compound, space group, method, result
thallium copper zirconium sulfide TlCuZrS3, "Cmcm, #63", r2SCAN meta-GGA, vibrational free energy at 50 K 31 meV atom⁻¹; vibrational free energy at 100 K 25 meV atom⁻¹; vibrational free energy at 200 K 3 meV atom⁻¹; vibrational free energy at 298 K -30 meV atom⁻¹; vibrational free energy at 600 K -174 meV atom⁻¹; vibrational free energy at 1000 K -423 meV atom⁻¹
La-Ni-Zn-Sn compound LaNiZnSn2, "P4/nmm, #129", PBEsol + SOC, intraband plasma frequency Ωp 4.0 eV; ⟨v_F²⟩^(1/2) 0.58 ×10⁶ m/s; density of states at the Fermi level for both spins 0.38 per eV per atom; electron–phonon mass-enhancement parameter λ 0.30; electron-phonon coupling parameter for transport 0.29; phonon energy at which the cumulative transport electron-phonon coupling reaches half its total 11 meV